| compound | symmetry | system | method | remark | result |
|---|---|---|---|---|---|
| Pt3PdTe5Se3 | R3 | - | r²SCAN | - | E_mix (ref. PdPt3Se8 and PdPt3Te8, both R-3) 5.437 meV atom⁻¹; ν_VRH 0.370; longitudinal sound speed in the polycrystalline material 3.740 km s⁻¹; isotropic aggregate VS 1.699 km s⁻¹; Debye temperature derived from elastic moduli 201.2 K |
| NiPtBa2 | R3m | (11-20) surface, 4.3 Å film | LDA | doubtful: the smearing may have much effect on the result | maximum atom-resolved spin moment 0.000 μB |
| ZnPd4Sc2Y | R-3m | - | PBEsol | - | average DOS within approximately ±0.2 eV of the Fermi level 0.673 states/eV per atom; Hill shear modulus 22.84 GPa; modulus of elasticity (Hill average) 63.77 GPa; stiffness matrix element C11 164.2 GPa; stiffness matrix element C12 95.29 GPa; stiffness matrix element C13 83.50 GPa |
| beryllia | P63/m | (0001) surface, 6.9 Å film | HSE06 | - | VBM depth below vacuum 8.59 eV |
| BaPtBi | P-6m2 | - | r²SCAN+SOC | - | average DOS within approximately ±0.4 eV of the Fermi level 0.603 states/eV per atom |
| RhCoAl2 | Fm-3m | neutral Rh vacancy, 32-atom cell | HSE12s | - | average DOS within approximately ±0.4 eV of the Fermi level 0.181 states/eV per atom |
| Rh3Ca2P | R-3m | neutral P-site vacancy (V(P)), 24-atom cell | r²SCAN | - | average DOS within approximately ±0.4 eV of the Fermi level 0.470 states/eV per atom |
| Mg2Sc2Ag3Zn | P-4m2 | neutral Sc vacancy, 32-atom cell, from the pure elements | SG4 | doubtful: it includes the strain energy of another functional's geometry | formation enthalpy 2.34 eV |